Sr5Ta2Sb2O15 (P3m1)
functional: r²SCAN
ΔE_f: -2.86 eV/atom